Q: What does B2GP-PLYP-D3(BJ)//ωB97X-D3(BJ) give for the gas-phase electron–S2F2 collision process yielding the SSF⁺ fragment ion, a neutral F atom and 2 free electrons (parent molecule: disulfur difluoride) (remark: not checked against measurements)?
A: The 0 K thermochemical limit for the reaction is 12.26 eV.

Q: What does B2GP-PLYP-D3(BJ)//ωB97X-D3(BJ) give for the reaction Mo(CF3)Cl5(g) + e⁻ → Mo(CF3)Cl4(g) + Cl⁻(g) (remark: not checked against measurements)?
A: The 0 K thermochemical limit for the reaction is -1.77 eV.